First-principles data

Crystal	Symmetry	System	Method	Remark	Result
(100) HfF₄	-	ligand transfer F* + SiCl4 → Cl* + SiFCl3, which hands Cl to a top Hf atom (originally bonded to 6 F), lateral cell area of 1.52 nm²	rev-vdW-DF2//r2SCAN+rVV10	r2SCAN+rVV10 missed its lab check on barriers	activation barrier (from the adsorbed state) 0.80 eV; transition-state energy (relative to the separated reactants) 0.42 eV; reverse barrier (from the adsorbed products) 0.79 eV; overall barrier (largest rise from any state to a later one, desorption included) 0.80 eV
free pair of neutral silicon and rhenium atoms	-	lowest state found, E(AB) − E(A) − E(B)	scalar-relativistic MP2	not checked against measurements; lacks spin-orbit coupling, which matters here; less sure, as one determinant describes the pair poorly	interaction energy (1.2 Å apart) 47.27 eV; interaction energy (1.4 Å apart) 18.15 eV
low-density a-InGaZnO₄ model with ρ = 5.53 g·cm⁻³	-	O atom (bonded to 1 Ga and 2 Zn at 1.81 to 1.93 Å), undefected host, quenched structure no. 8	r2SCAN with semicore states	such values missed their lab check; a learned potential made the glass	quadrupole coupling C_Q of ¹⁷O 4.33 MHz
gaseous Rh(chd)	-	name: (1,3-cyclohexadiene)rhodium	r2SCAN-D4//ωB97X-D3(BJ)	not checked against measurements	vertical ionization energy 5.89 eV; adiabatic ionization energy 5.73 eV; vertical electron affinity 0.54 eV; adiabatic electron affinity 0.62 eV; anion vertical detachment energy 0.62 eV
amorphous SiO2 with 4.1 OH per nm²	-	O atom (in CO2; bonded to C, and to Si of the surface; accepting an H bond from O) of reacted CO2 (inserted into a surface Si-O bond), coverage 0.69 per nm²	r2SCAN ΔSCF on r2SCAN+rVV10 geometries	its lab check passed, but had no case like this; one small patch, and a learned potential made the glass; the surface is metastable, as it has a lower form; other products may be lower	core-level O 1s binding energy (from the vacuum level of the adsorbate-free surface, calibrated to one measured line) 539.53 eV; core-level O 1s binding-energy shift (relative to the substrate's own line) 1.32 eV; initial-state part of the O 1s shift (relative to the substrate's own line) 1.24 eV; final-state (screening) part of the O 1s shift (relative to the substrate's own line) 0.08 eV
free pair of neutral krypton and iodine atoms	-	spin-polarized (unrestricted), lowest state found	scalar-relativistic r2SCAN	-	expectation value of S² (0.7 Å apart) 0.75; expectation value of S² (0.8 Å apart) 0.75; expectation value of S² (0.9 Å apart) 0.75; expectation value of S² (1 Å apart) 0.75; expectation value of S² (1.1 Å apart) 0.75; expectation value of S² (1.2 Å apart) 0.75
gaseous Si(CF3)F	-	name: fluoro(trifluoromethyl)silicon	binary-encounter-Bethe (BEB) theory on Hartree-Fock orbitals with an ωB97M-V threshold	not checked against measurements	total electron-impact ionization cross section at 12 eV 0.229 Å²; total electron-impact ionization cross section at 15 eV 0.609 Å²; total electron-impact ionization cross section at 20 eV 1.41 Å²; total electron-impact ionization cross section at 30 eV 3.69 Å²; total electron-impact ionization cross section at 50 eV 6.25 Å²; total electron-impact ionization cross section at 70 eV 7.31 Å²
cubic GaP	F4̄3m	glide on (111) with slip vector 1/6[112̄], glide set, free-electron concentration of 10×10²⁰ cm⁻³	HSE06 on r2SCAN geometries	not checked against measurements	unstable stacking fault energy (relaxed only along the normal) 1405 mJ/m²; fault energy after the whole slip (relaxed only along the normal) 28.4 mJ/m²
N(O) substitutional point defect at the 180° domain wall with (010) wall plane in FE orthorhombic Pca2_1 Hf₀.₅Zr₀.₅O₂	-	tetragonal pattern maintained, in-register polar layers, cation planes alternating along the c axis, defect charge -1, position (0.25, 0.75, 0.25) in nonpolar parent coordinates, O site with CN = 3, DW area per defect 53 Å²	r2SCAN+rVV10	-	shortest bond of N (at its best place at the wall) 2.05 Å; Bader charge of N (at its best place at the wall) -1.74 e; shortest bond of N (in its preferred domain) 1.99 Å; Bader charge of N (in its preferred domain) -1.66 e
electron-induced dipolar dissociation of gaseous CHF₂CN into F⁻ and CHFCN⁺	-	parent molecule: difluoroacetonitrile	r2SCAN-D4//ωB97X-D3(BJ)	not checked against measurements	thermochemical threshold energy at 0 K 10.99 eV
Si	-	C-Pt pair (C_Si–Pt_Si), charge -1, spin 1/2, about Cs symmetry, nucleus: Si with 3 Si at 2.37 Å and 1 Pt at 2.40 Å, 2.4 Å from the atom with the most spin	DD-PBE0 on HSE06 geometries	-	net spin on the atom (in its Voronoi cell) 0.172 electrons
gas-phase dissociative ionization e⁻ + GeCl2(NEt2) → GeCl(NEt2) + Cl⁺ + 2 e⁻	-	-	B2GP-PLYP-D3(BJ)//ωB97X-D3(BJ)	not checked against measurements	thermochemical threshold energy at 0 K 14.84 eV
amorphous In-Ga-Zn oxide (In:Ga:Zn = 1:3:6)	-	Zn atom (bonded to 4 O; 3.45 Å from the defect) at an O vacancy (charge +2; the missing O was bonded to 1 In, 1 Ga and 1 Zn; nearest metals Ga at 2.3 Å, Zn at 2.4 Å, In at 2.5 Å, Ga at 2.7 Å and Zn at 3.2 Å)	DFT-r2SCAN	not checked against measurements; a learned potential made the glass; without the cell's charged background, about 0.2 eV higher per unit of positive charge; with the core hole its sign may differ	initial-state Zn 1s binding-energy shift (relative to its element's mean in the defect-free film) -0.05 eV; initial-state Zn 1s binding-energy shift (relative to the same atom without the defect) 0.03 eV
ligand dissociation step Al(N(CH₃)₂)Br_ads → AlBr_ads + N(CH₃)₂_ads on the Al-terminated Al₃Ti(110) slab	-	-	RPBE//rev-vdW-DF2	this method puts whole depositions too far uphill	reaction energy (each species adsorbed separately) 0.37 eV
adsorbed CO on Al-terminated RuAl(100) carrying 5.6 pre-adsorbed I per nm²	-	simulation cell of 1.07 nm² in the surface plane	rev-vdW-DF2	the surface itself rearranges	net Bader charge on the adsorbate -0.54 e; work function change on adsorption 0.03 eV; highest harmonic wavenumber of the adsorbate 1865 cm-1
a-InGaZnO (In:Ga:Zn = 1:1:4)	-	Zn atom (bonded to 4 O at 1.87 to 2.13 Å) (the lower in coupling of 2 such), undefected host, quenched structure no. 2	r2SCAN with semicore states	such values missed their lab check; a learned potential made the glass	quadrupole coupling C_Q of ⁶⁷Zn -32.0 MHz
(Lu, Nb) co-doped monoclinic ZrO₂ (P21/c) with 3.12% Lu and 3.12% Nb on the cation sites	-	cell and ions relaxed to zero stress, single Zr₃₀LuNbO₆₄ SQS cell	r2SCAN+rVV10	not checked against measurements	shortest edge of the pseudocubic cell 5.126 Å; middle edge of the pseudocubic cell 5.232 Å; longest edge of the pseudocubic cell 5.286 Å
Gd-doped m-HfO₂ (P21/c), 12.5 cat% Gd, with 3.12% compensating O vacancies	-	epitaxial constraint: polar phase (001), biaxial strain +2%, orientation of lowest energy for this phase, 1 SQS, Hf₂₈Gd₄O₆₂	DFT-PBEsol	not checked against measurements	mean static permittivity (at fixed strain) 18.3; static permittivity normal to the film (at fixed strain, with its long axis in the film's plane and its twofold axis in the film's plane) 20.5; mean optical permittivity 4.83; lowest principal static permittivity (at fixed strain) 16.0; middle principal static permittivity (at fixed strain) 18.4; highest principal static permittivity (at fixed strain) 20.5
gaseous P(OH)3	-	name: trihydroxyphosphine	CCSD(T)//ωB97X-D3(BJ)	not checked against measurements	vertical ionization energy 10.00 eV; adiabatic ionization energy 8.90 eV; adiabatic electron affinity (the anion is in loosely held pieces) 0.11 eV; anion vertical detachment energy (the anion is in loosely held pieces) 0.98 eV
Ni ad-cluster of 6 atoms on Ta(110)	-	lowest-energy isomer identified, without surface reaction	r2SCAN+rVV10	this method missed its lab check	binding energy per atom against isolated adatoms (positive if bound) 0.09 eV; energy to detach one atom as an isolated adatom 0.14 eV; energy per atom relative to the bulk metal -0.20 eV; binding energy per atom against free atoms (positive if bound) 5.05 eV; energy to split into adsorbed clusters of 4 and 2 atoms 0.16 eV; energy to split into adsorbed clusters of 3 and 3 atoms 0.14 eV
defect complex of Ge_Zn and H near the interface of amorphous Al₂O₃ on amorphous InGaZn₄O₇	-	distance from interface 1 into the amorphous InGaZn₄O₇: 2.3 Å	HISS	one site in one model; its depth differs with its charge; not checked against measurements	binding energy (positive if bound) relative to a free H atom (Fermi level at the VBM of amorphous InGaZn4O7) 4.70 eV; binding energy (positive if bound) relative to a free H atom (Fermi level at mid-gap of amorphous InGaZn4O7) 3.00 eV
the aqueous cleavage of the Si-Si bond of Si(SiH3)(OH)2-SiH3 (a cluster model of silicon) by water (helped by HF)	-	3 further explicit waters, etchant at 1 mol/L, an alternative to the lowest path found, associative path	ωB97M-V/C-PCM//B3LYP-D4	this method missed its lab check	Gibbs energy barrier at 25 °C (largest rise from the reactants or any minimum reached first) 112.5 kJ/mol
cubic In₂O₃	-	interstitial O, total magnetic moment 1 μB for q = -1 and 0 μB for q = -2	DFT-r2SCAN	one charge is never the lowest (negative U); this method missed its lab check	transition level above valence band (-1/-2) 1.44 eV; transition level below conduction band (-1/-2) 0.23 eV
gas-phase dissociative ionization e⁻ + Ta(NtBu)H2 → Ta(NtBu)H + H⁺ + 2 e⁻	-	-	CCSD(T)//ωB97X-D3(BJ)	not checked against measurements; a ground state's spin is unsure; lacks the spin-orbit correction	thermochemical threshold energy at 0 K 16.91 eV
orthorhombic NiSi	Pnma	In interstitial	DFT-r2SCAN	not checked against measurements; it pushes an atom of Ni off its site	solution energy (against bulk In) 3.84 eV
free pair of neutral potassium and rhodium atoms	-	most stable electronic state found	scalar-relativistic r2SCAN	-	highest occupied orbital energy (0.6 Å apart) -3.54 eV; highest occupied orbital energy (0.7 Å apart) -3.53 eV; highest occupied orbital energy (0.8 Å apart) -4.65 eV; highest occupied orbital energy (0.9 Å apart) -5.41 eV; highest occupied orbital energy (1 Å apart) -5.93 eV; highest occupied orbital energy (1.1 Å apart) -6.21 eV
metathesis reaction RuF₅ + SiH₂Cl₂ → RuHF₄ + SiHCl₂F in the gas phase	-	-	transition-state theory with Eckart tunneling on ωB97M-V//ωB97X-D3(BJ)	not checked against measurements; overstated, as the saddle lies below the reactants	log10 of the reaction probability per collision (100 °C, high-pressure limit) 0.0; log10 of the reaction probability per collision (200 °C, high-pressure limit) -0.6; log10 of the reaction probability per collision (300 °C, high-pressure limit) -1.4; log10 of the reaction probability per collision (400 °C, high-pressure limit) -2.0
CH₃CH(CH₃)CHC(CH₃)CH₃_ads on ruthenium (0001)	-	-	optB88-vdW//rev-vdW-DF2	the same calculation in rev-vdW-DF2 missed its lab check on binding energies	harmonic free energy of adsorption at 10 Pa (200 °C) 0.12 eV; harmonic free energy of adsorption at 10 Pa (300 °C) 0.42 eV; harmonic free energy of adsorption at 10 Pa (400 °C) 0.72 eV
(La, Ta) co-doped monoclinic HfO₂ (P21/c) with 6.25% La and 6.25% Ta on the cation sites	-	epitaxial constraint: polar phase (001), biaxial strain -2%, orientation of lowest energy for this phase, 1 SQS, Hf₂₈La₂Ta₂O₆₄	DFT-r2SCAN	not checked against measurements	shortest edge of the pseudocubic cell 4.968 Å; middle edge of the pseudocubic cell 5.168 Å; longest edge of the pseudocubic cell 5.418 Å
corundum (Al₂O₃)	-	Os replacing Al, total magnetic moment 3 μB for q = +2 and 2 μB for q = +1	DFT-HSE06	such values missed their lab check	relaxation energy (charge +2, from the geometry of charge +1) 1.04 eV; Huang Rhys factor (charge +2, from the geometry of charge +1) 12; effective phonon energy (charge +2, along the +2/+1 configuration coordinate) 78 meV; relaxation energy (charge +1, from the geometry of charge +2) 1.05 eV; Huang Rhys factor (charge +1, from the geometry of charge +2) 12; effective phonon energy (charge +1, along the +2/+1 configuration coordinate) 78 meV
a free-standing (-111) film of 6 cation layers cut from monoclinic (P21/c) Hf0.5Zr0.5O2	-	Hf and Zr in alternate planes, bare, doped with 1 Sr for Hf and 1 O vacancy per 44 Å² cell, dopants in the second cation layer	one-shot HSE06 on r2SCAN+rVV10 orbitals and geometries	the same calculation in r2SCAN+rVV10 missed its lab check; includes a move of the O vacancy to the surface	segregation energy from the film's middle (negative if favorable) -0.688 eV per Sr
free pair of neutral niobium and rhenium atoms	-	head-on approach along the lowest potential curve found, at the stated c.m. energy	scalar-relativistic LDA	not checked against measurements	distance of closest approach (at 300 eV) 0.936 Å; distance of closest approach (at 1000 eV) 0.709 Å; distance of closest approach (at 3000 eV) 0.522 Å